[DFT (r2SCAN)] Zr3Cu4Sn4 [I-42m]: ε2^inter(0.5 eV) = 0.62, ε2^inter(0.75 eV) = 9.5, ε2^inter(1 eV) = 20, ε2^inter(1.25 eV) = 31, ε2^inter(1.5 eV) = 32, ε2^inter(2 eV) = 20
[DFT (r2SCAN)] Rh₄Mg₈Ca [I4/mmm]: ε2^inter(0.5 eV) = 68, ε2^inter(0.75 eV) = 34, ε2^inter(1 eV) = 22, ε2^inter(1.25 eV) = 18, ε2^inter(1.5 eV) = 15, ε2^inter(2 eV) = 12
[DFT (r2SCAN)] Pd₄Nb₅As₄ [I4/m]: ε2^inter(0.5 eV) = 58, ε2^inter(0.75 eV) = 52, ε2^inter(1 eV) = 40, ε2^inter(1.25 eV) = 38, ε2^inter(1.5 eV) = 27, ε2^inter(2 eV) = 20
[DFT (r2SCAN)] MoW₃ [R3̄m]: ε2^inter(3 eV) = 22, ε2^inter(5 eV) = 24
[DFT (r2SCAN)] RuCrV₂ [Fm3̄m]: ε2^inter(3 eV) = 27, ε2^inter(5 eV) = 11
[DFT (r2SCAN)] Ga₂Ta₄C [Pbam]: ε2^inter(3 eV) = 17, ε2^inter(5 eV) = 11
[DFT (r2SCAN)] Co2Ni4Cu [R-3m]: ε2^inter(0.5 eV) = 68, ε2^inter(0.75 eV) = 44, ε2^inter(1 eV) = 31, ε2^inter(1.25 eV) = 30, ε2^inter(1.5 eV) = 26, ε2^inter(2 eV) = 19
[DFT (r2SCAN)] InTlAc₂ [Fm3̄m]: ε2^inter(0.5 eV) = 23, ε2^inter(0.75 eV) = 37, ε2^inter(1 eV) = 52, ε2^inter(1.25 eV) = 44, ε2^inter(1.5 eV) = 40, ε2^inter(2 eV) = 20